AsIn$_{2}$ (P$\bar{3}$m1) / r²SCAN+rVV10 / unscreened free-electron (Drude) plasma energy 5.76 eV / smallest eigenvalue of the unscreened plasma frequency tensor 4.95 eV / energy of the lowest plasmon mode 13.13 eV / interband absorption onset energy 0.45 eV / LSPR quality factor −ε′/ε″ (λ = 633 nm) 0.08 / absorptance averaged over the solar spectrum in the opaque limit 36 %
Ac$_{2}$OS$_{2}$ (P2$_{1}$/c) / DFT (r2SCAN) / 6d orbital population per Ac atom (occupied states) 1.4 / mean energy of the filled actinium 6d states measured from the valence band edge -2.45 eV / 5f orbital population per Ac atom (occupied states) 0.4 / mean energy of the filled actinium 5f states measured from the valence band edge -1.86 eV / 2p orbital population per O atom (occupied states) 4.7 / mean energy of the filled oxygen 2p states measured from the valence band edge -2.12 eV